Computed values

According to r2SCAN+rVV10, the reaction Ti-O + HCl → Ti-Cl + H-O of one molecule with one Ti-O bond in a-TiO2 (typical-bond average, N = 3) (remark: this method missed its lab check on reaction energies; a learned potential made the glass; the search is unsure in glasses with a metal; many such bonds gave no path; at some sites the attacked bond doesn't fully break) has an energy change on reaction, starting from the free gas and the gas-free glass (negative when favoured) of 1.13 eV.
According to HSE06-D3(BJ)//r2SCAN+rVV10, the etch step *Ta + *OH + HCl(g) + H2O(g) → *Ta-Cl + H2O(g) + H2O(g) (HCl turning OH into H2O, with H2O as the proton's relay) on noncrystalline Ta2O5 surface with 4.7 OH per 100 Å² (site Ta initially bonded to O at 1.90, 1.90, 1.90, 2.04, 2.09 and 2.10 Å, 1.27 nm² cell) (remark: one patch of a glass that a learned potential made; the saddle covers only a later part of the step; the surface is metastable, as it has a lower form) has a calculated E_gap (thin slab, incl. surface states, TS) of 3.71 eV.
According to DFT-HSE06, the Be(Ga)-Fe(Ga) associate in wurtzite gallium nitride (space group P63mc) (charge-state-specific ground-state geometry) (remark: its two charges lie on unlike sites or axes; not checked against measurements) has a thermodynamic transition level ε(+1/0) relative to the valence band maximum at a hydrostatic volumetric strain of -1.5% of 0.037 eV, a (+1/0) charge transition level above the VBM at -2% biaxial strain in the (001) plane of 0.183 eV and a thermodynamic transition level (+1/0) relative to the valence band maximum, uniaxial stress along [100] giving -1% strain, energetically preferred orientation of 0.016 eV.
According to DFT-r2SCAN, an O atom (bonded to 3 In; 2.69 Å from the defect) at an O vacancy holding two H (charge +2; as one H on metal and a hydroxyl; the missing O was bonded to 4 In; nearest metals In at 2.0 Å, In at 2.3 Å, In at 2.4 Å, In at 2.9 Å and In at 4.0 Å) in amorphous In2O3 (remark: such values missed their lab check; a learned potential made the glass) has a ¹⁷O quadrupole coupling C_Q (eQV_zz/h) of 4.66 MHz and a η (EFG) of 0.33.
According to DFT-PBEsol, the band of the free N-H stretch of hydrogen-bonded NH2 bonded to Hf and Si (the higher in wavenumber of 2 such; one mode per cell) at the reacting site after the step N-HfCl(NH2)2* + NH3 → N-Hf(NH2)3* + HCl (earlier: HfCl4 binds at N-H and loses Cl as HCl, then NH3 replaces the grafted group's Cl with NH2, releasing HCl (twice)) on β-Si3N4(0001) with 6.0 NH2 and 6.0 NH per nm² (1.5 nm² cell) (remark: the product may have lower forms) has a mean length of the bonds involved in the stretch of 1.021 Å.
At the DFT-r2SCAN level, a Ga atom (bonded to 5 O; to 4 O without the defect; 3.51 Å from the defect) at an O vacancy (charge 0; the missing O was bonded to 2 In and 1 Zn; nearest metals In at 1.8 Å, Zn at 2.0 Å, In at 2.1 Å, In at 3.5 Å and Ga at 3.5 Å) in In-Ga-Zn oxide (amorphous, 4:2:3 metal atomic ratio) (remark: such values missed their lab check; a learned potential made the glass) shows a C_Q(⁷¹Ga) of -17.4 MHz and a η (EFG) of 0.80.
According to DFT-r2SCAN, the Al(Si)-K(i) associate in α-quartz silica (space group P3221) (charge state 0) (remark: such values missed their lab check) has an average initial-state O 1s core-level shift (CLS, binding-energy scale) from pristine bulk for 2 atoms in the shell 3.0 Å from the defect center, higher in value of the shell's 2 environments of 0.07 eV, a ΔEB(O 1s) w.r.t. perfect bulk (initial-state approx., 1 atom, 3.3 Å from defect center) of 0.19 eV, a ΔEB(O 1s) w.r.t. perfect bulk (initial-state approx., 1 atom, 3.6 Å from defect center) of 0.45 eV, a ΔEB(O 1s) w.r.t. perfect bulk (initial-state approx., 1 atom, 3.7 Å from defect center) of 0.51 eV, a ΔEB(O 1s) w.r.t. perfect bulk (initial-state approx., 1 atom, 3.8 Å from defect center) of 0.50 eV and a ΔEB(Si 2p) w.r.t. perfect bulk (initial-state approx., 1 atom, 4.0 Å from defect center) of -0.65 eV.
According to binary-encounter-Bethe (BEB) theory on G0W0 levels//ωB97X-D3(BJ), gaseous InH2F (name: fluorodihydridoindium) (remark: not checked against measurements) has a Maxwellian electron-impact ionization rate coefficient at Te = 2 eV of 7.5e-17 m³/s, a Maxwellian electron-impact ionization rate coefficient at Te = 3 eV of 7.8e-16 m³/s, a Maxwellian electron-impact ionization rate coefficient at Te = 5 eV of 6e-15 m³/s and a Maxwellian electron-impact ionization rate coefficient at Te = 10 eV of 3.5e-14 m³/s.
According to r2SCAN+rVV10, the band of the Si-Br stretch of Br bonded to Si (mixed with the motion of the slab's own bonds; one mode per cell) at the reacting site before the step Br* + H* → HBr(g) (at the two atoms of one dimer (Si-Br and Si-H)) on otherwise clean Si(001)-2×1 (2.4 nm² cell) has a harmonic vibrational frequency of 435 1/cm.
According to LAK on r2SCAN geometries, a Ga atom (bonded to 5 O; 3.97 Å from the defect) at an O vacancy holding two H (charge +2; as one H on metal and a hydroxyl; the missing O was bonded to 2 Ga and 1 Zn; nearest metals Ga at 1.8 Å, Ga at 1.9 Å, Zn at 2.6 Å, Ga at 2.9 Å and Ga at 3.7 Å) in amorphous In-Ga-Zn oxide (In:Ga:Zn = 1:4:1) (remark: such values missed their lab check; a learned potential made the glass) has a C_Q(⁷¹Ga) of -22.9 MHz.
At the DFT-r2SCAN level, a Ga atom (bonded to 6 O; to 5 O without the defect; 3.01 Å from the defect) at an O vacancy holding one H (charge +1; as H on metal; the missing O was bonded to 1 In and 2 Ga; nearest metals Ga at 1.8 Å, Ga at 1.9 Å, In at 2.1 Å, Ga at 3.0 Å and Ga at 3.3 Å) in amorphous indium-gallium oxide (1:2 In:Ga) (remark: such values missed their lab check; a learned potential made the glass) shows a C_Q(⁷¹Ga) of 19.3 MHz and a η (EFG) of 0.48.
According to r2SCAN with half a core hole, an O atom (of a hydroxyl; neighbours Ga at 2.00 Å (which has 6 O), In at 2.14 Å (6 O); H at 0.979 Å; 0.98 Å from the defect) at interstitial H (charge +1; as a hydroxyl; nearest metals Ga at 2.5 Å, In at 2.5 Å, Ga at 2.7 Å, In at 2.7 Å and Ga at 3.0 Å) in amorphous indium-gallium oxide (3:1 In:Ga) (broadening = 1 eV, energy calibrated to expt. ZnO peak) (remark: such values missed their lab check; a learned potential made the glass; includes a lasting rearrangement of the glass) has a photon energy at which the O K-edge absorption cross section first reaches 0.25 Mb of 532.98 eV, a spectral centroid Ec of the oxygen K-edge absorption in the range 528 to 548 eV of 539.94 eV and an O K-edge NEXAFS peak energy (sole peak) of 540.4 eV.